Calculated properties

According to revTPSS, FeAlSi2 (Cmcm) (remark: doubtful: it includes the strain energy of another functional's geometry) has a formation energy of -0.40 eV/atom.

At the PET-OMat-S (machine-learned potential) level, Sc3RhCo2 (I4/mmm) (I4/mmm order with 67% unlike pairs) shows a formation energy of -0.56 eV/atom.